LC-ωPBE-D3(BJ)/SMD//B3LYP-D4 run on H₂O₂ cleavage of the Si–N bond in SiF₃–N(SiH₃)₂ (Si3N4 cluster model) in aqueous solution, without O–O bond scission, 3 additional explicit water molecules, 1 M etchant, associative mechanism, second alternative to the lowest pathway found (remark: this method missed its lab check; ωB97M-V's Si-N barriers are far below those from measured etch rates) finished: Gibbs energy barrier at 25 °C (largest rise from the reactants or any minimum reached first) = 51.9 kJ/mol
r²SCAN+rVV10 with HSE06 band edges run on galena (PbS) (Fm-3m, #225), substitutional K impurity at the Pb site (remark: this method missed its lab check) finished: highest stable charge = 0.00 e, lowest stable charge = -1 e
DD-PBE0 on HSE06 geometries run on Si, Si vacancy next to Li in an interstitial position, charge +1, spin 1, about C3v symmetry, nucleus: Si with 3 Si at 2.35 to 2.36 Å, 3.93 Å from the atom with the most spin (remark: rough, as it's sensitive to the k-mesh; the isotropic part lacks core polarization) finished: isotropic ²⁹Si hyperfine coupling a = 4.64 MHz, axial ²⁹Si hyperfine coupling b (A∥ = a + 2b) = 5.10 MHz
r²SCAN+rVV10//rev-vdW-DF2 run on CH₂CHCO* dissociation to CHCHCO* + H* at the (111) surface of nickel (remark: not checked against measurements) finished: reaction energy (each species adsorbed separately) = -0.20 eV
HSE06 run on AlN, substitutional Hf impurity at the Al site next to H in an interstitial position, minimum-energy configuration at every charge state (remark: the pair may not be bound; not checked against measurements) finished: lowest principal value of the elastic dipole (positive if it expands the crystal) (charge +2, Fermi level at the valence band top) = 8.4 eV, middle principal value of the elastic dipole (positive if it expands the crystal) (charge +2, Fermi level at the valence band top) = 9.1 eV, highest principal value of the elastic dipole (positive if it expands the crystal) (charge +2, Fermi level at the valence band top) = 21.1 eV
RPBE on r²SCAN+rVV10 geometries run on a shorted capacitor of polar (Pca21) ZrO2 (001) between Ti-ended TiN(111) electrodes, 8 cation planes thick, rock-salt TiN strained to fit the film, abrupt single-domain model, polarization counted from cubic fluorite, with 1/2 F added for each outermost cation at its top interface, polarized away from the top interface (remark: not checked against measurements; a band edge is near the Fermi level in r2SCAN+rVV10, so carriers may spill into the film; electrons in the film probably pin an interface's barrier; a band edge is near the Fermi level in r2SCAN+rVV10, so carriers may spill into the film in the reference capacitor; electrons in the film probably pin an interface's barrier in the reference capacitor) finished: shift of the top interface's electron barrier from the stoichiometric interface's = -0.07 eV
HSE06 on r²SCAN+rVV10 geometries run on unsupported (110) nanosheet comprising 8 cationic layers of orthorhombic Pca21-HfO₂, c is the polar axis, O adatoms bound as peroxide, 1 per 36 Å² on each surface (remark: not checked against measurements; the k-mesh can miss a band edge) finished: ionisation energy (mean of both faces) = 7.16 eV, electron affinity (mean of both faces) = 2.59 eV, computed band gap (counting any surface states) = 4.56 eV
r²SCAN run on amorphous In-Ga-Zn oxide (In:Ga:Zn = 4:1:1), O atom (bonded to 2 In, 1 Ga and 1 Zn; 3.57 Å from the defect) at an O vacancy (charge +2; the missing O was bonded to 2 In, 1 Ga and 1 Zn; nearest metals Zn at 2.2 Å, Ga at 2.3 Å, In at 2.5 Å, In at 2.5 Å and Ga at 3.2 Å) (remark: such values missed their lab check; a learned potential made the glass; includes a lasting rearrangement of the glass) finished: quadrupole coupling C_Q of ¹⁷O = 2.91 MHz, field-gradient asymmetry η = 0.10
harmonic transition-state theory on rev-vdW-DF2 run on splitting of surface-bound MoO₂Br₂ into adsorbed MoOBr₂ and one oxygen adatom on the silicon-terminated (112) face of tetragonal MoSi₂ precovered with 8.1 chlorine atoms per square nanometer, 1.24 nm² surface supercell (remark: this method missed its lab check on clean surfaces' barriers; the layer has a lower arrangement that the search missed; the surface itself rearranges; the layer rearranges into a higher form than its reference, and a lower one may exist; may include a further rebuilding of the surface; any barrier to entering the layer is left out; may be too fast, as any rise to the separated fragments isn't counted) finished: log10 of the reaction probability per collision from the gas (300 °C, if the layer doesn't block it) = -0.9
LAK on r²SCAN geometries run on amorphous In-Ga-O with In:Ga = 1:5, O atom (bonded to 3 Ga; 3.79 Å from the defect) at interstitial H (charge +1; as a hydroxyl; nearest metals Ga at 2.4 Å, Ga at 2.5 Å, Ga at 2.7 Å, Ga at 2.7 Å and In at 3.5 Å) (remark: such values missed their lab check; a learned potential made the glass; includes a lasting rearrangement of the glass) finished: quadrupole coupling C_Q of ¹⁷O = 5.36 MHz
HSE06 run on CdTe, substitutional Pd impurity at the Cd site (remark: spin-orbit coupling matters here, and is left out; less sure for a partly filled d or f shell) finished: transition level above valence band (+1/0) = 0.13 eV, transition level below conduction band (+1/0) = 1.45 eV, transition level above valence band (0/-1) = 0.74 eV, transition level below conduction band (0/-1) = 0.84 eV
r²SCAN with semicore states run on amorphous Ga-Zn-O with Ga:Zn = 2:1, O atom (bonded to 2 Ga and 1 Zn at 1.84 to 1.97 Å) (the lower in coupling of 2 such), melt-quench model no. 6, without defects (remark: such values missed their lab check; a learned potential made the glass) finished: quadrupole coupling C_Q of ¹⁷O = 5.12 MHz
HSE06-D3(BJ)//r²SCAN+rVV10 with a CCSD(T) cluster correction run on adsorbate-free α-quartz SiO₂(0001) terminated by siloxane bridges, etch step (*O)2SiF2 + HCl(g) → (*O)SiClF2 + *OH (HCl breaking the Si-O back bond; once the site has reacted with 2 HF), 1.44 nm² supercell (remark: not checked against measurements) finished: adsorption energy before reaction (negative if bound) = -0.23 eV, reaction energy (from the separated reactants to the product) = 0.34 eV
r²SCAN+rVV10//rev-vdW-DF2 run on the reaction CH2* → CH* + H* on Rh(100) (remark: not checked against measurements) finished: reaction energy (each species adsorbed separately) = -0.81 eV
HSE06 on r²SCAN+rVV10 geometries run on antipolar orthorhombic (Pbca) HfO2 with Al on 12.5% of the cation sites and Mo on 6.25% of the cation sites, stress-free, one quasi-random Hf26Al4Mo2O64 cell (remark: not checked against measurements) finished: energy relative to the polar Pca21 phase = 40.9 meV per formula unit
r²SCAN ΔSCF on r²SCAN+rVV10 geometries run on hydroxylated β-Ga₂O₃(010) at a terminal OH coverage of 5.8 nm⁻² and a bridging OH coverage of 5.8 nm⁻², surface Ga atom (bonded to 5 O, and to Cl of the adsorbate; 1.7 Å below the adsorbate-free surface's top heavy atom) beside reacted HCl (split into Cl (on Ga) and H (on O)), θ = 0.73 nm⁻² (remark: its lab check passed, but had no case like this; other products may be lower) finished: core-level Ga 2p3/2 binding-energy shift (relative to the substrate's own line) = 0.00 eV, initial-state part of the Ga 2p3/2 shift (relative to the substrate's own line) = -0.12 eV, final-state (screening) part of the Ga 2p3/2 shift (relative to the substrate's own line) = 0.12 eV